formula	case	theory	remark	Hf 4f7/2 core-level binding energy (CLBE, from the surface's pre-adsorption vacuum level, aligned to one measured peak) [eV]
hydroxylated monoclinic HfO2(001) surface (7.6 bridging OH/nm²)	Hf atom (in Cl2HHfO; bonded to O and 2 Cl, and to 3 O of the surface) of the adsorbed product of the step O-HfCl3* + H2O → O-HfCl2(OH)* + HCl (earlier: HfCl4 binds at O-H and loses Cl as HCl), coverage 0.95 per nm²	HSE06 ΔSCF on r2SCAN+rVV10 geometries	its lab check passed, but had no case like this; its calibration, in a metal, may not carry over; the product may have lower forms; less sure for a transition metal in a compound	21.91
hydroxylated anatase TiO2 (001) facet with 4.7 singly coordinated OH groups per nm²	Hf atom (bonded to 4 Cl, and to 2 O of the surface) of intact adsorbed HfCl4, coverage 0.78 per nm²	r2SCAN ΔSCF on r2SCAN+rVV10 geometries	its lab check passed, but had no case like this; the real surface's full reconstruction is left out; its calibration, in a metal, may not carry over; less sure for a transition metal in a compound	22.92